DFT results

With r²SCAN+rVV10, we obtain for an isolated Mo atom on Pt(111) precovered with 1/4 monolayer of N (remark: this method missed its lab check on metal adatoms; the program warned about an electronic state; the added element's arrangement is assumed; one such structure, met by chance) an Ead from the free atom, after surface incorporation or rearrangement of -5.231 eV.